DFT results

Q: What does r2SCAN meta-GGA give for a (10-10)-oriented surface of titanium rhenium silicide (TiReSi) (space group #189)?
A: The vacuum work function is 4.44 eV.

Q: What does B3LYP give for PbCd₁₁(CN₂)₁₂ (space group #12)?
A: The net magnetic moment μ is 0.00 μB/atom.

Q: What does r2SCAN meta-GGA give for yttrium manganese silicide (YMn₂Si₂) (space group #139)?
A: The bulk modulus K is 128 GPa.

Q: What does r2SCAN meta-GGA give for PbGaO(BO₃) (space group #62)?
A: The ion-clamped dielectric constant (r²SCAN) is 4.05.

Q: What does r2SCAN+rVV10 give for HoTeI (space group Pmmn) (remark: 4f moments left out)?
A: The net magnetic moment μ is 0.00 μB/atom.

Task: estimate the r2SCAN meta-GGA result for La3Ni2Si3 (space group Cmcm).
Answer: net magnetic moment μ 0.00 μB/atom

Task: estimate the r2SCAN+rVV10 result for Ba2ScRuO6 (space group Fm-3m).
Answer: energy separation between the CBM and the opposite-spin conduction band edge 0.00 eV and energy separation between the VBM and the opposite-spin valence band edge 0.00 eV

Task: estimate the r2SCAN meta-GGA result for hafnium copper silicide (Hf₂CuSi₄) (space group #63).
Answer: bulk modulus K 140 GPa

Q: What does r2SCAN+rVV10 give for GdTeI (space group Pmmn)?
A: The bulk modulus K is 21 GPa.

Task: estimate the r2SCAN meta-GGA result for a (110)-oriented surface of zirconium indium nitride (Zr₃InN) (space group #221).
Answer: vacuum work function 3.02 eV

Task: estimate the HSE06 hybrid DFT result for AlAs3O6 (space group Cc).
Answer: calculated min. direct gap 5.16 eV

Q: What does r2SCAN meta-GGA give for a (100)-oriented surface of barium telluride (BaTe₃) (space group #113)?
A: The electron affinity (semilocal DFT) is 4.33 eV and the ionization potential (semilocal DFT) is 5.46 eV.

Task: estimate the r2SCAN meta-GGA result for Y16RhSi31 (space group Fmm2).
Answer: mass density 4.33 g/cm^3, signed distance to the hull of all other phases (positive above) 74 meV/atom, atomisation energy per atom 5.12 eV per atom and density of states at the Fermi level 0.45 per eV per atom

Q: What does r2SCAN meta-GGA give for holmium iron silicide (HoFeSi₃) (space group #65)?
A: The shear modulus of elasticity is 72 GPa and the Young's modulus is 179 GPa.

Task: estimate the r2SCAN meta-GGA result for WMnPt6 (space group P4/mmm).
Answer: maximum local magnetic moment 4.24 Bohr magnetons, saturation magnetization 0.00 T, unsigned degree of spin polarisation at EF 0.00 % and FM stabilisation energy against the most favourable competing order -15 meV per magnetic atom

Q: What does r2SCAN meta-GGA give for lanthanum mercury oxide (La₂Hg₃O₆) (space group #167)?
A: The mean atomic volume is 23.6 Å3/atom.

Q: What does r2SCAN meta-GGA give for silver cadmium indium sulfide (AgCd₂InS₄) (space group #31)?
A: The Eb (hydrogenic donor) is 26.9 meV, the hydrogenic donor radius is 29.5 Å and the static permittivity εs in the screened Coulomb potential of a point charge is 9.1.

Q: What does r2SCAN+rVV10 give for a (021)-oriented surface of scandium indium antimonide (ScIn₁₅Sb₁₆) (space group #8)?
A: The surface energy γ is 0.50 J/m2.

Q: What does r2SCAN+rVV10 give for a (11-20)-oriented surface of intermetallic Zr₂RuGa₃ (space group #194)?
A: The vacuum work function is 4.15 eV.

Q: What does r2SCAN meta-GGA give for intermetallic BaPt₂Ga₂ (space group #14)?
A: The shear modulus of elasticity is 23 GPa and the Young's modulus is 64 GPa.

Task: estimate the r2SCAN meta-GGA result for a (103)-oriented surface of lanthanum palladium germanide (La₃Pd₄Ge₄) (space group #71).
Answer: surface energy γ 1.19 J/m2

Q: What does r2SCAN meta-GGA give for the neutral nitrogen vacancy in hafnium silver nitride (Hf₂AgN) (space group #63)?
A: The net magnetic moment of the vacancy supercell relative to the pristine supercell is 0.00 Bohr magnetons.

Task: estimate the r2SCAN meta-GGA result for a (110)-oriented surface of Mg₂TeO₅ (space group #63).
Answer: surface energy γ 0.84 J/m2

Q: What does r2SCAN meta-GGA give for manganese platinum boride (MnPt₃B) (space group #221)?
A: The mean atomic volume is 14.6 Å3/atom.